amorphous SiO2 with 4.1 OH/nm², reaction Ru(tmm)(CO)3 → Ru(tmm)(CO)2* + CO (Ru(tmm)(CO)3 = tricarbonyl(trimethylenemethane)ruthenium) at a full inhibitor layer of butyltrihydroxysilane (bound by Si(nBu)(OH)3 + H* → SiC4H11O2* + H2O; 2.8 per nm²), less one molecule per cell,, 1.45 nm² cell, gas at 10 Pa by transition-state theory on ωB97M-V//r2SCAN+rVV10 (remark: not checked against measurements; one patch of a glass that a learned potential made; the slab has a lower form; with estimated vibrations) => decadic logarithm of the rate coefficient in s⁻¹ for reaction out of the adsorbed state at 250 °C -2.7
bare (0001) face of ruthenium, reaction [C5H6O2]H* + Ru(dmpd)2 → [C5H6O2]Ru(dmpd)* + Hdmpd (Ru(dmpd)2 = bis(2,4-dimethylpentadienyl)ruthenium) at a full inhibitor layer of acetylacetone (enol) (bound by Hacac → C5H7O2* + ½ H2; 2.5 per nm²), 1.57 nm² cell, gas at 10 Pa by transition-state theory on optB88-vdW//r2SCAN+rVV10 (remark: not checked against measurements; with estimated vibrations) => decadic logarithm of the rate coefficient in s⁻¹ for reaction out of the adsorbed state at 250 °C -3.0